According to LDA, the Ge_Ga defect (site 2 of 4) in ordered GaP0.125As0.875 [R3, no. 146] (on 1 of 16 sublattice sites) has a substitution energy of 0.87 eV.

At the PET-OMat-S (machine-learned potential) level, CsScGeBr6 [P312] shows a volume per atom of 40.5 Å³/atom.

According to HSE06, a (010) slab of RbO2 (rubidium oxide) [C2/c, no. 15] (slab thickness = 4.5 Å) (remark: doubtful: it includes the strain energy of another functional's geometry) has a specific surface energy of 0.13 J m-2.

At the optPBE-vdW level, a (11-20) slab of MnFeNi2 intermetallic [R3m, no. 160] (slab thickness = 7.3 Å) (remark: doubtful: it includes the strain energy of another functional's geometry) shows a specific surface energy of 2.37 J m-2.

According to r2SCAN+D3(BJ), the Va_Al⁰ defect in ordered Mg3Ga0.5Al0.5 [P4/mmm, no. 123] (64-site supercell) has a near-Fermi-level density of states (DOS, window half-width ≈ 0.4 eV) of 0.355 states/eV per atom.

According to PBEsol, a (101) slab of PtPd2Al intermetallic [I4/mcm, no. 140] (slab thickness = 8.9 Å) has a WF of 5.01 eV.

According to r2SCAN, a neutral Ge-on-Au antisite (5-fold site) in Sr2Au3Sn4Ge [P-4m2] (30-atom cell) has a near-Fermi-level density of states (DOS, window half-width ≈ 0.4 eV) of 0.322 states/eV per atom.

According to PBEsol, a (110) slab of LaAuSn intermetallic [F-43m, no. 216] (slab thickness = 7.3 Å) has a specific surface energy of 1.18 J m-2.

According to HSE06, ordered Na0.5Li0.5CaInF6 [P3, no. 143] has an energy relative to the composition-weighted average of NaCaInF6 and LiCaInF6 in their P3 forms of 2.697 meV atom⁻¹.

At the HSE06 level, a (110) slab of Cu2CdSiS2Se2 [Fmm2, no. 42] (slab thickness = 8.3 Å) shows a specific surface energy of 0.65 J m-2.

According to TASK, the Lu_Hf defect in HfS3 (hafnium sulfide) [P21/m, no. 11] (on 1 of 8 sublattice sites) (remark: doubtful: the moment doesn't fit the electron count, so bands are partly filled on this k-mesh) has a net magnetic moment of the simulation cell (spin only) of 0.897 μB and a largest on-site spin moment of 0.079 μB.

At the DD-RSH-CAM level, the Va_Pt⁰ defect (next to 4 Si, 3 Ti and 1 Zr) in ordered Zr0.5Ti0.5PtSi [R3m, no. 160] (24-site supercell) shows a calculated width of the largest electronic gap close to EF of 0.910 eV and a calculated occupied-unoccupied gap of 0.910 eV.

At the HSE06 level, Hf2Mo2C3 (hafnium molybdenum carbide) [C2/m, no. 12] shows a near-Fermi-level density of states (DOS, window half-width ≈ 0.2 eV) of 0.334 states/eV per atom.

At the HSE06 level, the W_Ga defect in Ga2S2Te [I41md, no. 109] (on 1 of 16 sublattice sites) shows an a of 7.210 Å, a c lattice constant of 10.29 Å, a mean dopant–neighbour distance over the 4 closest atoms of 2.408 Å and a relative variation of the volume per atom of 1.428 %.

According to HSE06, the (11-20) surface of Ba2CdZnO2S2 [P3m1] (4.1 Å film) has a specific surface energy of 0.43 J m-2.

According to HSE06, Fe3Co3NiPt intermetallic [C2/m, no. 12] (remark: doubtful: it relaxed to a cell whose proportions differ from the given one's by over 8%) has a formation enthalpy of -0.30 eV atom⁻¹.